DFT results

Task: estimate the r2SCAN result for Ca₃InAs₂N in Immm, no. 71.
Answer: interband ε2 (3 eV) 15 and interband ε2 (5 eV) 7.4

Task: estimate the r2SCAN result for Sc₂Ga₃Sn₃ in Pmmm, no. 47 (remark: metallic, and in good metals electrons carry most of the heat).
Answer: bulk over shear modulus 3.92, longitudinal sound speed 3.83 km/s, transverse sound speed 1.67 km/s, mean sound speed 1.89 km/s, Debye temperature 204 K and minimum lattice thermal conductivity 0.53 W/(m K)

Q: What does r2SCAN give for BaAu₆Si₂ in P4/mmm, no. 123?
A: The nearest neighbours (Au–Si) is 2.55 Å, the nearest neighbours (Au–Au) is 2.90 Å and the nearest neighbours (Ba–Au) is 3.33 Å.

Task: estimate the r²SCAN+U result for Sr₇CaCoFe₇O₂₄ in R3m, no. 160.
Answer: nearest neighbours (Fe–O) 1.90 Å, nearest neighbours (Co–O) 1.92 Å, nearest neighbours (Ca–O) 2.64 Å and nearest neighbours (Sr–O) 2.69 Å